DFT results

[r2SCAN meta-GGA] Ag2Cr2TiS6 (P-31m): in-plane (ab) hole effective mass = 0.56 m_0, hole effective mass along the c axis = 0.34 m_0
[r2SCAN meta-GGA] ScYS₃ (Pnma): energy above the ground-state hull = 59 meV/atom, E_coh per atom = 5.65 eV atom⁻¹, ρ = 3.71 g/cm3 [measured: ScYS3 (orthorhombic, Pna21): density = 3.63 g/cm³ (single crystal, X-ray density)]
[r2SCAN meta-GGA] SnNiCuS₄ (Imma): ωp = 1.61 eV, rms band velocity at the Fermi level = 2.48 ×10⁵ m/s, electrical resistivity times electron MFP = 51.3 ×10⁻¹⁶ Ω m², smallest principal plasma frequency = 1.46 eV, maximum plasma frequency = 1.80 eV, resistivity–mean free path product along the best axis = 39.5 ×10⁻¹⁶ Ω m²
[r2SCAN meta-GGA] PdEuGe (P2₁/c) (remark: metallic, and in good metals electrons carry most of the heat): Pugh ratio (K/G) = 2.36, speed of longitudinal sound waves = 3.24 km s⁻¹, transverse acoustic velocity = 1.69 km s⁻¹, average acoustic velocity = 1.89 km s⁻¹, Debye temperature = 201 K, minimum phonon thermal conductivity = 0.47 W m⁻¹ K⁻¹